an O vacancy with added N near the interface of monoclinic HfO2(001) on amorphous SiO2, 0.6 Å into the amorphous SiO2 from interface 1 by r²SCAN (remark: one site in one model; shallow levels aren't counted; the defect moves or rebonds away from this site; includes a wider rearrangement of the stack; a more oxidized form may be more stable; its depth differs with its charge) → stable charge state (EF at VBM of monoclinic HfO₂) 3 e, stable charge state at EF = E_CBM of monoclinic HfO₂ -1 e